Formula; Space group; Case; Functional; Remark; m_e* [m₀]; experiment
Cs2PdS2; Immm; -; HLE17; -; 1.67; -
C26H20N2O4Te4; C2/c; -; rVV10; -; 1.98; -
Ac2SiCl2; P-3m1; -; LDA (VWN); -; 0.28; -
Ca2AuO2Cl; R-3m; +2% biaxial strain in the (0001) plane; LDA; -; 0.51; -
NaO; Cmce; -; LDA; -; 0.96; -
MgHg2Zn3Te6; Pmm2; -; GLLB-SC; -; 0.07; -
Ag6SbPSe6; R3; -; PBEsol; -; 0.34; -
InGa4P2As3; Imm2; -3% uniaxial strain along [010]; PBEsol; -; 0.05; -
SrCaLa2CoTe2O12; R3; -; r²SCAN+rVV10; -; 3.61; -
NiPtO4; P-3m1; -3% uniaxial strain along [0001]; r²SCAN+SOC; -; 1.22; -
C20H8N2S4; P21; at 6 GPa; LDA; -; 5.29; -
ScInN2; P3m1; -2.4% uniaxial strain along [0001]; PBEsol; -; 0.18; -
Cs2SiH6; Fm-3m; +2% uniaxial strain along [001], other dimensions held; LDA; -; 0.41; -
Ca3Ga2O6; R-3c; -; r2SCAN; -; 0.51; -
SrPtBr6; R-3m; -; rVV10; doubtful; 0.22; -
C14H10N4O4; P-1; -2.4% uniaxial strain along [100]; rVV10; -; 3.31; -
C13H11Br2N2Sb; Cm; +1.6% biaxial strain in the (001) plane, other dimensions held; PBEsol; doubtful; 3.62; -
BaSiO3; Pm-3m; on the lattice of SrSiO3; r2SCAN; -; 0.32; -
C12H16CdN2S8; C2/m; -; rVV10; -; 1.54; -
C9H5N; P-1; -; r²SCAN+D3(BJ); doubtful; 2.09; -
NiTa2Cl12; P-1; -1.2% uniaxial strain along [100]; HSE06; doubtful; 2.57; -
BaCaTi2O6; Amm2; -; r2SCAN; -; 0.73; -
Mg2InVO6; R3; -; r2SCAN; -; 1.32; -
Ba2ZrSnO6; P4/mmm; -; PBEsol; -; 0.31; -
stishovite (SiO2); P42/mnm; -; WC; -; 0.44; SiO2 (amorphous): electron mass 0.5 m_e (film, tunnelling effective mass, thermally grown thin oxide, Fowler-Nordheim tunnelling)
InAl4N5; Imm2; -; N12; -; 0.32; -
BaSr3Ti4O12; Amm2; on the lattice of BaSr3Zr4O12; LAK; -; 0.84; -
Sc2Sn2O7; C2/m; -; PBEsol; -; 0.47; -
CdTiN2; P3m1; -; r2SCAN; -; 0.30; -
K3BAs2; C2/c; -; WC; -; 0.48; -
SbNO2F6; Cmmm; -; LDA; doubtful; 7.48; -
Fr4K2ICl5; P-3m1; -; PBEsol; -; 0.39; -